## Pd$_{6}$CuAl$_{2}$ (#69)
r²SCAN results
elastic modulus c$_{44}$: 88.6 GPa
elastic modulus c$_{55}$: 58.9 GPa
elastic modulus c$_{66}$: 87.3 GPa

## VO(AsO4) (Cc)
r²SCAN results
elastic modulus c$_{46}$: -7.2 GPa

## C$_{18}$H$_{12}$CuN$_{6}$S$_{4}$ (#2)
r2SCAN+rVV10 results
elastic modulus c$_{24}$: -3.7 GPa
elastic modulus c$_{25}$: 0.0 GPa
elastic modulus c$_{26}$: 1.7 GPa
elastic modulus c$_{34}$: -0.7 GPa
elastic modulus c$_{35}$: 1.2 GPa
elastic modulus c$_{36}$: 0.1 GPa

## ScRhPdSb (#216)
r²SCAN results
elastic modulus c$_{11}$: 151 GPa
elastic modulus c$_{12}$: 145 GPa
elastic modulus c$_{44}$: 54.2 GPa

## GdFe(CN)$_{6}$·4H$_{2}$O (#63)
r2SCAN+rVV10 results
elastic modulus c$_{11}$: 61.0 GPa
elastic modulus c$_{12}$: 24.4 GPa
elastic modulus c$_{13}$: 34.7 GPa
elastic modulus c$_{22}$: 47.0 GPa
elastic modulus c$_{23}$: 30.5 GPa
elastic modulus c$_{33}$: 56.7 GPa

## Ruddlesden–Popper Sr$_{2}$FeO$_{3}$F
r2SCAN+U results
elastic modulus c$_{11}$: 177 GPa
elastic modulus c$_{12}$: 89.9 GPa
elastic modulus c$_{13}$: 68.4 GPa
elastic modulus c$_{33}$: 179 GPa
elastic modulus c$_{44}$: 42.2 GPa
elastic modulus c$_{66}$: 77.8 GPa

## BaCa3Ni2 (C2/m)
r2SCAN+rVV10 results
elastic modulus c$_{11}$: 32.6 GPa
elastic modulus c$_{12}$: 10.0 GPa
elastic modulus c$_{13}$: 11.6 GPa
elastic modulus c$_{22}$: 46.0 GPa
elastic modulus c$_{23}$: 10.8 GPa
elastic modulus c$_{33}$: 32.2 GPa

## Cr2TiO8 (C2/c)
r2SCAN+rVV10 results
elastic modulus c$_{11}$: 50.1 GPa
elastic modulus c$_{12}$: 12.1 GPa
elastic modulus c$_{13}$: 25.2 GPa
elastic modulus c$_{22}$: 15.5 GPa
elastic modulus c$_{23}$: 3.1 GPa
elastic modulus c$_{33}$: 44.5 GPa